First-principles data

When neutral titanium on the molybdenum site in Bi1 Mo1 Ti2 in P4/mmm (32 atoms/cell) is calculated with HSE06 hybrid DFT, the density of states within about 0.4 eV of the Fermi level is 0.546 states/eV per atom. When Ag5 Mg5 Sr2 in Pmmm is calculated with SevenNet-0 (machine-learned potential), the volume is 23.8 Å³ per atom. We ran HSE06 hybrid DFT on a silicon atom occupying a phosphorus lattice site (site 5 of 5) in Al2 In4 P5 Sb1 in P1 (1 of 10 replaced) (remark: doubtful: differences from other cells or methods may come from unequal k-meshes, smearings or other settings) and found that its calculated widest gap near the Fermi level is 0.871 eV, its net spin moment of the cell is 0.000 μB and its largest spin moment on one atom is 0.000 μB. We ran HLE16 on a (101̄0) slab of Cd3 S2 Se1 in P6₃mc (10.9-Å-thick slab) and found that its ionization energy is 7.14 eV. When In5 Ir1 in I4/mcm is calculated with PET-OMat-S (machine-learned potential) (remark: without LO-TO splitting), the highest zone-center phonon is 200 cm⁻¹. When Cl2 Si1 Sr3 in Immm is calculated with r2SCAN meta-GGA (remark: doubtful: the gap is so narrow that the bands may be inverted), the electron effective mass is 0.33 electron masses. We ran HSE03 on a silicon atom occupying a germanium lattice site (9-fold site) in Ge4 Ni6 Sc1 in P6̄m2 (1 of 12 replaced) and found that its density of states within about 0.4 eV of the Fermi level is 0.397 states/eV per atom. We ran r²SCAN+rVV10 on a zinc atom occupying a copper lattice site in Cu1 F6 Y1 in R3̄ (1 of 4 replaced) (remark: doubtful: it includes the strain energy of another functional's geometry) and found that its substitution energy is -0.48 eV.